DFT results

AlMe2Cl adsorbed on hydroxylated α-Al2O3(0001), with 15.3 bridging OH per nm², coverage 0.73 per nm², intact
functional: RPBE-D3//r2SCAN+rVV10
remark: not checked against measurements; counts from the monomer, though the vapour can be largely dimers
adsorption energy (negative if bound): -1.77 eV

SiH3(NiPr2) on Ru(0001) with every fcc hollow filled by H, coverage 0.99 per nm², intact
functional: vdW-DF2
remark: not checked against measurements
adsorption energy (negative if bound): -0.51 eV

HfCp2Me2 adsorbed on α-cristobalite SiO2(101) with 2.4 OSiMe3 and 2.4 OH per nm², coverage 0.61 per nm², intact
functional: HSE06-D3//r2SCAN+rVV10
remark: not checked against measurements; one of several forms of this termination
adsorption energy (negative if bound): -0.60 eV

pyrrole adsorbed on bare Ge(100), with buckled dimers (p(2×2)), coverage 0.78 per nm², intact
functional: rev-vdW-DF2//r2SCAN+rVV10
remark: the same calculation in r2SCAN+rVV10 missed its lab check
adsorption energy (negative if bound): -0.85 eV

H2O2 adsorbed on bare anatase TiO2(101), coverage 0.86 per nm², intact
functional: ωB97M-V//r2SCAN+rVV10
adsorption energy (negative if bound): -1.02 eV

Ti(NMe2)4 adsorbed on bare InP(110), coverage 0.68 per nm², intact
functional: r2SCAN+rVV10
remark: this method missed its lab check
adsorption energy (negative if bound): -1.63 eV

C2H6 adsorbed on bare bixbyite In2O3(111), coverage 0.56 per nm², intact
functional: RPBE-D3//r2SCAN+rVV10
adsorption energy (negative if bound): -0.30 eV

ClF3 on fluorinated wurtzite ZnO(10-10) with 11.9 F/nm², coverage 0.75 per nm², intact
functional: r2SCAN+rVV10 in VASP
remark: not checked against measurements; the surface is metastable, as it has a lower form; at best metastable, as a reacted form is lower in r2SCAN+rVV10
adsorption energy (negative if bound): -0.84 eV

NMe3 adsorbed on hydroxylated monoclinic HfO2(-111), with 2.3 terminal OH and 2.3 bridging OH per nm², coverage 0.76 per nm², intact
functional: rev-vdW-DF2//r2SCAN+rVV10
remark: not checked against measurements
adsorption energy (negative if bound): -1.20 eV

atomic Cl adsorbed on fluorinated rutile SnO2(110), with 4.7 terminal F and 4.7 bridging F per nm², coverage 0.78 per nm²
functional: ωB97M-V//r2SCAN+rVV10
remark: not checked against measurements; depends on the slab's thickness
adsorption energy (negative if bound): -0.15 eV
adsorption energy referenced to half a gas-phase Cl2 molecule: 1.10 eV

AlMe2(OiPr) adsorbed on fluorinated β-Ga2O3(010), with 2.9 terminal F and 8.7 bridging F per nm², coverage 0.73 per nm², intact
functional: RPBE-D3//r2SCAN+rVV10
remark: not checked against measurements; counts from the monomer, though the vapour can be largely dimers; the surface is metastable, as it has a lower form; at best metastable, as a reacted form is lower in r2SCAN+rVV10; a bond of the surface opens
adsorption energy (negative if bound): -2.44 eV

EtOH adsorbed on a free sheet of graphene, coverage 0.77 per nm², intact
functional: RPBE-D3//r2SCAN+rVV10
adsorption energy (negative if bound): -0.30 eV

CO2(ads) on Ni(111)
functional: optB88-vdW//rev-vdW-DF2
remark: the same calculation in rev-vdW-DF2 missed its lab check
adsorption energy E_ads (negative = bound): -0.21 eV
E_form (ref. H2O(g), CH4(g), H2(g)): 1.66 eV

aniline adsorbed on bare RuAl(110), coverage 1.00 per nm², intact
functional: vdW-DF2
remark: the same calculation in r2SCAN+rVV10 missed its lab check
adsorption energy (negative if bound): -0.95 eV

CH3Cl adsorbed on Si-terminated ZrSi2(021) (axes c < a < b)
functional: optB88-vdW//rev-vdW-DF2
remark: the same calculation in rev-vdW-DF2 missed its lab check
adsorption energy E_ads (negative = bound): -0.50 eV
E_form (ref. CH4(g), HCl(g), H2(g)): 0.33 eV

RuCp2 adsorbed on Si(111), with one H on each top Si atom, coverage 0.87 per nm², intact
functional: RPA@PBEsol//r2SCAN+rVV10
remark: not checked against measurements
adsorption energy (negative if bound): -0.31 eV

NH adsorption complex on an isolated two-dimensional MoS2 single layer, coverage 0.72 per nm², intact
functional: RPBE-D3//r2SCAN+rVV10
remark: not checked against measurements
adsorption energy (negative if bound): -1.83 eV

HF adsorption on the bare tetragonal-phase SrTiO3(001) slab, TiO2 termination, coverage 0.83 per nm², intact
functional: r2SCAN+rVV10
remark: not checked against measurements; the real surface's reconstruction is left out; at best metastable, as a reacted form is lower in r2SCAN+rVV10
adsorption energy (negative if bound): -0.55 eV

CH3Cl adsorbed on Si-terminated Mo3Si(110)
functional: RPBE//rev-vdW-DF2
remark: the same calculation in rev-vdW-DF2 missed its lab check
adsorption energy E_ads (negative = bound): 0.08 eV
E_form (ref. CH4(g), HCl(g), H2(g)): 1.02 eV

(CH3)2NNH2(ads) on Rh(111)
functional: optB88-vdW//rev-vdW-DF2
remark: the same calculation in rev-vdW-DF2 missed its lab check
adsorption energy E_ads (negative = bound): -1.72 eV
E_form (ref. CH4(g), NH3(g), H2(g)): 1.65 eV

MoO2I2(ads) on Mo(111)
functional: RPBE//rev-vdW-DF2
remark: the same calculation in rev-vdW-DF2 missed its lab check; a bond is so stretched that an adsorbate may be little more than its pieces; some starts fell apart, so it may be short-lived
adsorption energy E_ads (negative = bound): -5.27 eV
formation energy referenced to solid Mo and gas-phase HI, H2O and H2: -6.10 eV

BCl3 on Si0.5Ge0.5(100)-(2×1):Cl, one Cl on every dimer atom, coverage 0.82 per nm², intact
functional: RPBE-D3//r2SCAN+rVV10
remark: not checked against measurements; one random arrangement of the alloy
adsorption energy (negative if bound): -0.22 eV

acetic acid adsorbed on bare CoSi2(111), ending in a Si-Co-Si trilayer, coverage 0.91 per nm², intact
functional: vdW-DF2
remark: not checked against measurements; at best metastable, as a reacted form is lower in r2SCAN+rVV10
adsorption energy (negative if bound): -0.34 eV

SH adsorbed on bare Cu(111), coverage 1.14 per nm², intact
functional: r2SCAN+rVV10
remark: this method missed its lab check
adsorption energy (negative if bound): -2.91 eV

AsH3 adsorbed on bare Pt(111), coverage 0.94 per nm², intact
functional: rev-vdW-DF2
remark: the same calculation in r2SCAN+rVV10 missed its lab check; at best metastable, as a reacted form is lower in r2SCAN+rVV10
adsorption energy (negative if bound): -1.33 eV

H2 adsorbed on β-Si3N4(0001) with 6.0 OH and 6.0 NH per nm², coverage 0.67 per nm², intact
functional: RPBE-D3//r2SCAN+rVV10
remark: not checked against measurements; the surface is metastable, as it has a lower form
adsorption energy (negative if bound): -0.09 eV

atomic O adsorbed on bare hexagonal La2O3(0001), coverage 0.83 per nm²
functional: HSE06-D3//r2SCAN+rVV10
remark: not checked against measurements
adsorption energy (negative if bound): -2.71 eV
adsorption energy referenced to half a gas-phase O2 molecule: 0.01 eV

NH3 adsorbed on the Mo/N-terminated (001) surface of β-Mo2N
functional: RPBE//rev-vdW-DF2
remark: the same calculation in rev-vdW-DF2 missed its lab check; the program warned about an electronic state
adsorption energy E_ads (negative = bound): -0.73 eV

H2O adsorbed on Al-terminated γ-TiAl(110)
functional: r2SCAN+rVV10//rev-vdW-DF2
remark: the same calculation in rev-vdW-DF2 missed its lab check; the slab's lower magnetic state isn't used
adsorption energy E_ads (negative = bound): -0.64 eV

atomic hydrogen adsorbed on the clean (0001) facet of Ti, coverage 0.84 per nm²
functional: rev-vdW-DF2
remark: the same calculation in r2SCAN+rVV10 missed its lab check; the program warned about an electronic state
adsorption energy (negative if bound): -3.51 eV
adsorption energy referenced to half a gas-phase H2 molecule: -1.08 eV

Cu(dmap)2 adsorbed on Al-terminated θ-CuAl2(001) precovered with 21.9 Cu per nm², 1.83 nm² cell, dmap: 1-dimethylamino-2-propoxide
functional: RPBE//rev-vdW-DF2
remark: the same calculation in rev-vdW-DF2 missed its lab check on clean surfaces; the surface itself rearranges; a bond is so stretched that an adsorbate may be little more than its pieces; the layer has a lower arrangement that the search missed; the layer is metastable
adsorption energy E_ads (negative = bound): -1.82 eV

HN(CH3)2 on the Al/Rh-terminated (110) surface of RhAl
functional: optB88-vdW//rev-vdW-DF2
remark: the same calculation in rev-vdW-DF2 missed its lab check
adsorption energy E_ads (negative = bound): -1.18 eV
E_form (ref. CH4(g), NH3(g), H2(g)): 0.70 eV